Calculated properties

InGaZnO4 (space group P2/m), Sn on Ga's site next to interstitial F, Ga and Zn ordered in rows, charge 0, atom: Sn with 5 O at 2.01 to 2.14 Å and 1 F at 2.03 Å, part of the defect | r2SCAN ΔSCF (remark: such values missed their lab check, which had only other elements) | Sn 3d XPS chemical shift vs. Sn on the Ga site (q = +1): -0.56 eV | Sn 3d BE shift due to initial-state effects, relative to the Sn-on-Ga defect at q = +1: -0.61 eV | core-hole screening contribution to the Sn 3d binding-energy shift with respect to substitutional Sn_Ga with charge +1: 0.05 eV
the gas-phase reaction CuCp(vtms) → CuCp + SiMe3(vinyl), vtms: vinyltrimethylsilane | a collision-limit estimate on CCSD(T)//PBE0-D3(BJ) (remark: not checked against measurements) | maximum possible log10 k∞ at 200 °C, k∞ in s⁻¹: -4.4 | maximum possible log10 k∞ at 300 °C, k∞ in s⁻¹: -0.3 | maximum possible log10 k∞ at 400 °C, k∞ in s⁻¹: 2.5
gas-phase reaction Ir(MeCp)(C2H4)2 → Ir(MeCp)(C2H4) + C2H4 | a collision-limit estimate on CCSD(T)//PBE0-D3(BJ) (remark: not checked against measurements) | maximum possible log10 k∞ at 200 °C, k∞ in s⁻¹: -3.0 | maximum possible log10 k∞ at 300 °C, k∞ in s⁻¹: 0.8 | maximum possible log10 k∞ at 400 °C, k∞ in s⁻¹: 3.4
Al5W (space group P6322), (11-20)-oriented single crystal, current in the (11-20) plane at 90° to [1-100], completely diffuse boundary scattering at the surfaces | r2SCAN + a Boltzmann size-effect model (remark: not checked against measurements; its bulk resistivity comes from a calculation that missed its lab check) | 295 K resistivity of a 5 nm-thick film: 45.3 μΩ cm | 295 K resistivity of a 10 nm-thick film: 30.5 μΩ cm | 295 K resistivity of a 20 nm-thick film: 22.0 μΩ cm
MoO2(HCl)(NH)Cl/β-Mo2N(001) (mixed Mo/N termination) | r2SCAN+rVV10//rev-vdW-DF2 (remark: the same calculation in rev-vdW-DF2 missed its lab check; some starts fell apart, so it may be short-lived) | formation energy (reference states: Mo(s), HCl(g), NH3(g), H2O(g), H2(g)): -5.32 eV
an interstitial N2 molecule in amorphous In-Ga-Zn oxide (In:Ga:Zn = 1:1:4), at a site beside a void where it rests at charge 0 as an N2 molecule, with N bonded to Zn at 2.34 Å, and N bonded to no metal, Fermi level at the conduction band minimum, against N2 gas | HSE06 (remark: a learned potential made the glass; not checked against measurements; without dispersion; one site in one model) | ΔE_f (charge 0): 1.40 eV
a-SiO2 with an OH site density of 4.1 sites/nm², reaction O-[C3H9Si]* + Hf(MeCp)2Me2 → O-Hf(MeCp)2Me* + [C3H9Si]Me (Hf(MeCp)2Me2 = dimethylbis(methylcyclopentadienyl)hafnium) at a full inhibitor layer of (dimethylamino)trimethylsilane (bound by SiMe3(NMe2) + H* → SiC3H9* + C2H7N; 2.8 per nm²), less one molecule per cell,, lateral cell area 1.45 nm², under 10 Pa of gas | transition-state theory on optB88-vdW//r2SCAN+rVV10 (remark: not checked against measurements; a higher saddle may lie on the way; from a constrained structure, not a true saddle; one patch of a glass that a learned potential made; the slab has a lower form; with estimated vibrations) | log10 of the rate constant from the adsorbed state in s⁻¹ at 250 °C: -21.3
free pair of neutral chlorine and niobium atoms, most stable electronic state found, plus sign indicates excess positive charge on the Nb side | scalar-relativistic r2SCAN | dipole moment μ at an interatomic distance of 0.25 Å: 0.52 D | dipole moment μ at an interatomic distance of 0.3 Å: -0.20 D | dipole moment μ at an interatomic distance of 0.35 Å: -0.87 D | dipole moment μ at an interatomic distance of 0.4 Å: -2.54 D | dipole moment μ at an interatomic distance of 0.45 Å: -2.63 D | dipole moment μ at an interatomic distance of 0.5 Å: -2.51 D
polar o-Hf0.5Zr0.5O2 with 6.25% of the cations replaced by Gd and 1.56% of the O sites left vacant as compensation, on a (111) polar-phase template at -1% epitaxial strain, in its own energetically favored orientation, one Hf15Zr15Gd2O63 quasirandom configuration | r2SCAN+rVV10 (remark: not checked against measurements; 4f levels left out) | computed electronic band gap (counting any defect levels): 3.8 eV
the gas-phase reaction ReO3Me → ReO3 + Me | a collision-limit estimate on ωB97M(2)//PBE0-D3(BJ) (remark: not checked against measurements) | maximum possible log10 k∞ at 200 °C, k∞ in s⁻¹: -19.0 | maximum possible log10 k∞ at 300 °C, k∞ in s⁻¹: -12.4 | maximum possible log10 k∞ at 400 °C, k∞ in s⁻¹: -7.9
(001)-oriented polar orthorhombic HfO2 (space group Pca2_1) between short-circuited tantalum-terminated TaN(111) electrodes, 8 cation layers thick, rock-salt TaN strained to match the film, abrupt interfaces, single domain, polarization referenced to cubic fluorite, layers numbered from the interface the polarization points away from | r2SCAN+rVV10 (remark: not checked against measurements; an electrode reconstructed) | cation–anion polar displacement along the film normal in cation plane 2: 0.30 Å | cation–anion polar displacement along the film normal in cation plane 3: 0.31 Å | cation–anion polar displacement along the film normal in cation plane 4: 0.31 Å | cation–anion polar displacement along the film normal in cation plane 5: 0.32 Å | cation–anion polar displacement along the film normal in cation plane 6: 0.32 Å | cation–anion polar displacement along the film normal in cation plane 7: 0.32 Å
4H-silicon carbide, S_C–N_C, 4H polytype, charge +1, Cs symmetry, atom: the defect's N, with 4 Si as neighbours | r²SCAN | highest single-atom vibrational wavenumber with all other atoms frozen: 684 cm⁻¹ | single-atom vibrational frequency along the axis of intermediate stiffness with all other atoms frozen: 615 cm⁻¹ | ν̃_E (softest axis, all other atoms fixed): 429 cm⁻¹
chlorine at the coincidence-lattice interface of iridium (111) with the tantalum-terminated (0001) face of WC-type TaN, substituting on the most compressed Ir site, one solute atom per 1.02 nm², matched at 16:13 surface cells, rotated by 13.9°, TaN strained by 2.7% and 2.7% | r²SCAN (remark: not checked against measurements; an idealized interface, with no sites tried inside the TaN) | solute segregation energy, referenced to a substitutional site in bulk Ir (negative values favour segregation): -0.72 eV
tetragonal polymorph of HfO2 (P42/nmc) with 75% of its cations replaced by Zr so that one cation plane normal to the polar phase's a axis is filled before the adjacent one is started, unstrained Zr24Hf8O64 supercell | PBEsol (remark: the same calculation in r2SCAN+rVV10 missed its lab check; functionals disagree widely) | mean static k value at fixed strain: 58.9 | lowest principal clamped static permittivity ε^S: 19.1 | intermediate principal low-frequency dielectric constant at constant strain, ionic plus electronic: 77.6 | largest principal static dielectric constant at fixed strain: 79.9
interstitial H near the interface of nitrided SiO2 on 4H-SiC(11-20), 1.5 Å into the amorphous SiO2 from interface 2, bonded to 1 N at charge +1, bonded to 1 Si at charge -1, Fermi level at the VBM of 4H-SiC, against H2 molecules | HSE06 (remark: one site in one model; not checked against measurements) | ΔE_f, charge state -1: 3.70 eV
gas-phase reaction WF6(NCMe) → WF6 + MeCN, NCMe: acetonitrile | PBE0-D3(BJ) (remark: a ligand is only loosely held) | reactant W-N distance to the leaving group: 4.154 Å | total Mayer-Wiberg bond order to the leaving ligand: 0.00 | QTAIM charge of the leaving ligand in the reactant: 0.01 e | electronic dissociation energy with fragments kept at their geometries in the reactant: 10 kJ mol⁻¹
Si(111), with one H on each top Si atom, etch step (*Si)SiI3 + I(g) → *Si• + SiI4(g) (I• breaking the last Si-Si back bond), 1.15 nm² cell | RPBE//r2SCAN+rVV10 (remark: not checked against measurements; its electronic state is in doubt) | E_des of the gaseous product: -0.32 eV
gaseous SiCl2(NH2), name: amidodichlorosilicon | B2GP-PLYP-D3(BJ)//ωB97X-D3(BJ) (remark: not checked against measurements) | vertical ionization energy: 8.22 eV | adiabatic ionization potential: 6.96 eV | electron affinity (vertical): 1.08 eV | adiabatic electron affinity (AEA): 2.16 eV | anion vertical electron detachment energy (VEDE): 3.20 eV
reaction GeOI(g) + e⁻ → GeI(g) + O⁻(g) | r2SCAN-D4//ωB97X-D3(BJ) (remark: not checked against measurements) | thermochemical onset at 0 K: 2.89 eV
a-TiO2 with an OH site density of 4.1 sites/nm², tetrakis(dimethylamido)titanium adsorbed on a full inhibitor layer of (dimethylamino)trimethylsilane (bound by SiMe3(NMe2) + H* → SiC3H9* + C2H7N; 3.4 per nm²), less one molecule per cell,, 1.46 nm² supercell | transition-state theory on r2SCAN+rVV10 (remark: not checked against measurements; one patch of a glass that a learned potential made; with estimated vibrations) | Arrhenius activation energy of molecular desorption at 250 °C: 0.78 eV | log10(A_des / s⁻¹) for molecular desorption at 250 °C: 18.8 | lg(k_des/s⁻¹), molecular desorption, T = 150 °C: 9.6 | lg(k_des/s⁻¹), molecular desorption, T = 250 °C: 11.4 | lg(k_des/s⁻¹), molecular desorption, T = 350 °C: 12.5
gaseous Pt(PF3)2⁻, doublet, anion of: bis(trifluorophosphine)platinum | ωB97X-D3(BJ) | zero-point energy correction: 0.534 eV
wurtzite AlN containing 8.33 at.% lanthanum relative to total cations, (0001) film, 0% epitaxial strain, one Al44La4N48 SQS supercell, single-domain state | LDA (remark: not checked against measurements) | C11: 328 GPa | C12: 140 GPa | C13: 114 GPa | C33: 325 GPa | C44: 92 GPa
chlorine-passivated silicon (001) surface with 2×1 periodicity, reaction P(SiH3)3(g) + Cl* → P(SiH3)2* + SiH3Cl(g) (exchange with a surface group; the two bonds swap partners) at a surface Ge atom next to Si, 2.36 nm² surface cell | transition-state theory on r2SCAN+rVV10 (remark: not checked against measurements) | log10 of the rate constant in s⁻¹ from the adsorbed state at 800 °C: 4.7
ScF3(100) surface at a six-coordinate site, reaction Sc(CH3)2* + F* → Sc vacancy + ScF(CH3)2(g) at a top Sc atom (originally bonded to 6 F), 1.62 nm² surface cell | r2SCAN+rVV10 (remark: not checked against measurements; includes a rearrangement of the surface; the vacancy's form may be peculiar to r2SCAN+rVV10) | energy cost of releasing the etch product from the surface into the gas phase: 4.31 eV
one Cl atom filling a single Si vacancy in the uppermost plane of the Ni/Si-terminated NiSi (111) facet, indexed with b < a < c | RPBE on rescaled rev-vdW-DF2 geometries (remark: the same calculation in rev-vdW-DF2 missed its lab check on pure metals; metastable, as the impurity lies lower away from the site) | Cl-for-Si substitutional energy with μ(Cl) = E(HCl, gas) − ½E(H2, gas) and μ(Si) = E(solid Si) per atom: 0.68 eV | segregation energy E_seg with respect to the same type of site at a depth of 4.9 Å (negative if this site is favoured): -2.82 eV
gallium(III) nitride, V_Ga–B_Ga, total spin moment of 2 μB in the -1 charge state and 1 μB in the -2 charge state | DD-r2SCAN | generalized coordinate change ΔQ, charge states -1/-2: 1.68 amu^½ Å | maximum ionic displacement between the -1 and -2 charge states: 0.10 Å
(Mg, Ta) co-doped layered hexagonal AlN with 16.7% Mg and 8.33% Ta on the cation sites, layers held flat, wz (0001) in-plane lattice, ε_∥ = -1%, 1 SQS, Al36Mg8Ta4N48 | r2SCAN+rVV10 | effective coordination number of N: 3.5 | average length of bonds to N: 1.843 Å
a-AlOF, reaction Al* + 3 F* + Sn(acac)2(g) → Al vacancy + AlF2(acac)(g) + SnF(acac)(g) at a top Al atom (originally bonded to 4 F and 2 O), rebuilt surface geometry, in-plane cell area 1.39 nm² | r2SCAN+rVV10 (remark: this method missed its lab check on which materials etch; one site of one small amorphous model) | net reaction energy per atom removed: 4.16 eV
bare W(110), reaction Hf(OtBu)4 → Hf(OtBu)3* + OtBu* (Hf(OtBu)4 = tetrakis(tert-butoxo)hafnium) at a full inhibitor layer of pyridine (bound by pyridine → C5H4N* + ½ H2; 4.7 per nm²), less one molecule per cell,, 1.48 nm² cell, gas at 10 Pa | transition-state theory on rev-vdW-DF2//r2SCAN+rVV10 (remark: not checked against measurements; from a constrained structure, not a true saddle; the final products' energy is unknown; the inhibitors move aside, over an unknown barrier; with estimated vibrations) | log10 of the net turnover frequency in s⁻¹ at 150 °C, neglecting competing reactions: -37.3 | log10 of the net turnover frequency in s⁻¹ at 250 °C, neglecting competing reactions: -31.6 | log10 of the net turnover frequency in s⁻¹ at 350 °C, neglecting competing reactions: -27.6
F interstitial in amorphous In-Ga-O (In:Ga = 1:1), site where it relaxes to a fluoride ion in the -1 charge state, F coordinated to Ga (1.82 Å) and In (2.42 Å), Fermi level at the CBM, relative to ½F2 | r²SCAN (remark: a learned potential made the glass; not checked against measurements; one site in one model; includes a lasting rearrangement of the glass) | ΔE_f (charge -1): -3.14 eV
gas-phase reaction MoOF3 → MoOF2 + F | a collision-limit estimate on CCSD(T)//PBE0-D3(BJ) with Lindemann falloff (remark: not checked against measurements) | log10(k_max / s⁻¹) at 300 °C in 100 Pa N2, with k_max an upper bound on the rate constant: -23.9
the gas-phase ligand exchange IrF6 + Al(CH3)3 → Ir(CH3)F5 + Al(CH3)2F | r2SCAN-D4//ωB97X-D3(BJ) (remark: not checked against measurements; strong spin-orbit coupling is left out) | transition-state enthalpy at 298 K (relative to the separated reactants, quartet path, step 2 of 2): -152.8 kJ/mol